Computed values

Ba3Sn2 (P4_32_12, no. 96), p-type transport
functional: r2SCAN + SOC
remark: The undoped crystal's own electrons and holes change the coefficient by 10 μV/K or more up to 10¹⁹ per cm³ at 600 K and up to 10²⁰ at 900 K, and the second set's often at heavier doping and lower temperature too. Those values, of which some even have their sign reversed, hang on the gap, and on giving electrons and holes the same relaxation time. r2SCAN usually makes a gap too narrow. HSE06 gives these bands a gap of 0.71 eV
peak τ-scaled power factor σS²/τ at room temperature: 9.7 ×10¹⁰ W/(m K² s)
peak τ-scaled power factor σS²/τ at 600 K: 11 ×10¹⁰ W/(m K² s)
peak τ-scaled power factor σS²/τ at 900 K: 12 ×10¹⁰ W/(m K² s)

BaTi6O13 (P-1), holes
functional: HSE06 + SOC
peak τ-scaled power factor σS²/τ at 600 K: 10 ×10¹⁰ W/(m K² s)
peak τ-scaled power factor σS²/τ at 900 K: 12 ×10¹⁰ W/(m K² s)

ScB2C2 (Pbam), electrons
functional: r2SCAN + SOC
remark: The undoped crystal's own electrons and holes change the coefficient by 10 μV/K or more up to 10²¹ per cm³ at 300 K, up to 10²¹ at 600 K and up to 10²¹ at 900 K, and the second set's often at heavier doping and lower temperature too. Those values hang on the overlap, and on giving electrons and holes the same relaxation time. r2SCAN can close a real gap
peak τ-scaled power factor σS²/τ at room temperature: 0.30 ×10¹⁰ W/(m K² s)
peak τ-scaled power factor σS²/τ at 600 K: 0.96 ×10¹⁰ W/(m K² s)
peak τ-scaled power factor σS²/τ at 900 K: 1.7 ×10¹⁰ W/(m K² s)

Zn4InGaO7 (P6_3/mmc, no. 194), p-type transport
functional: r2SCAN + SOC
peak τ-scaled power factor σS²/τ at room temperature: 13 ×10¹⁰ W/(m K² s)
peak τ-scaled power factor σS²/τ at 600 K: 23 ×10¹⁰ W/(m K² s)
peak τ-scaled power factor σS²/τ at 900 K: 32 ×10¹⁰ W/(m K² s)